First-principles data

La3RuPb [Pnma, no. 62]; r²SCAN; energy released on H2 uptake 1.63 eV per molecule; first-step H2 uptake by mass 0.56 %
Sc2GeTe [R-3m, no. 166]; r²SCAN (remark: the crystal is unstable); energy released on H2 uptake 0.50 eV per molecule